Computed values

Lu2CoIrO6 [P2_1/c]
functional: r²SCAN+U
net magnetic moment μ: 0.2 μ_B/atom

Ti2RhIrBi2 [I-42d]
functional: r²SCAN+D4
net magnetic moment μ: 0.0 μ_B/atom

K4CdP2 [R-3m]
functional: DFT-PBE
net magnetic moment μ: 0.0 μ_B/atom

Fe3O4 [Imma]
functional: r²SCAN+rVV10
net magnetic moment μ: 0.6 μ_B/atom
experiment: Fe3O4 (magnetite, Fd-3m): saturation moment per atom 0.57 μB (approximate value)

LuCuSe2 [P-4n2]
functional: r²SCAN+D4
net magnetic moment μ: 0.0 μ_B/atom

NiScV2O8 [P-1]
functional: r²SCAN+U
remark: the magnetic order is undecided
net magnetic moment μ: 0.0 μ_B/atom

Zr3P [I-4]
functional: DFT (r2SCAN)
net magnetic moment μ: 0.0 μ_B/atom

FeCo3N [Pm-3m]
functional: DFT (r2SCAN)
net magnetic moment μ: 1.6 μ_B/atom

CrMoF6 [P21/c]
functional: r²SCAN+U
net magnetic moment μ: 0.0 μ_B/atom

Zr2NBr2 [P-3m1]
functional: rev-vdW-DF2
net magnetic moment μ: 0.0 μ_B/atom

ZnBe2S3 [P-4m2]
functional: hybrid DFT (HSE06)
net magnetic moment μ: 0.0 μ_B/atom

LiPS3 [C2/m]
functional: DFT (r2SCAN)
net magnetic moment μ: 0.0 μ_B/atom

SrMgGe2O6 [C2/c]
functional: hybrid DFT (HSE06)
net magnetic moment μ: 0.0 μ_B/atom

LiOsO3 [P6_3]
functional: DFT (r2SCAN)
net magnetic moment μ: 0.0 μ_B/atom

KInAt4 [I4_1/a]
functional: DFT (r2SCAN)
net magnetic moment μ: 0.0 μ_B/atom

K2CuO3 [Cmcm]
functional: DFT (r2SCAN)
net magnetic moment μ: 0.0 μ_B/atom

HfRhSn [P-62m]
functional: DFT (r2SCAN)
net magnetic moment μ: 0.0 μ_B/atom

LuNpF6 [Pmn21]
functional: DFT (r2SCAN)
remark: the magnetic order is undecided
net magnetic moment μ: 0.0 μ_B/atom

P2O2F4 [P2_1]
functional: PBE+D3
net magnetic moment μ: 0.0 μ_B/atom

LiSrVO4 [I-4]
functional: r²SCAN+rVV10
net magnetic moment μ: 0.0 μ_B/atom

BeB2C2 [Pmmn]
functional: r²SCAN+rVV10
net magnetic moment μ: 0.0 μ_B/atom

V6GaAl [Pm-3]
functional: DFT-PBE
net magnetic moment μ: 0.2 μ_B/atom

delafossite AgCrO2
functional: DFT-PBE
net magnetic moment μ: 0.0 μ_B/atom

YFe3Pt2 [P6/mmm]
functional: DFT-PBE
net magnetic moment μ: 0.0 μ_B/atom